Rh5Sn3 in Cmmm, No. 65 by PET-OMat-S (machine-learned potential) -> volume 16.4 Å³ per atom
YZnSn2 in P4/nmm, No. 129, +1% equibiaxial strain in (001) by DFT-HSE06 -> volume 23.5 Å³ per atom
TiAu5 in Cmmm, No. 65 by HISS -> computed band gap Eg 0.00 eV
Co2Fe in C2/c, No. 15, under uniaxial strain of -1.2% in the [010] direction by EAM (force field) -> lowest zone-center optical phonon frequency (negative if imaginary) 93.17 cm⁻¹